DFT results

GaP(100) on ZnP2(001), lattice match 2
functional: r2SCAN+rVV10
shortest distance across: 2.19 Å

HfPdSn(110) on KPrS2(10-14)
functional: r2SCAN+rVV10
work of separation: 1.10 J/m²
shortest distance across: 2.50 Å
interface dipole: 1.47 eV

Lu3Si5/BAs(001) interface
functional: r2SCAN with HSE06 band edges
remark: this method failed a lab check: a barrier's change between two contacts on one III–V crystal; this method failed a lab check: a barrier's change between two nitrides or other such compounds on Si or Ge
electron barrier: 1.16 eV
hole barrier: 0.597 eV

WSi2(001) on LiF(100)
functional: r2SCAN+rVV10
shortest distance across: 1.75 Å
interface dipole: 1.94 eV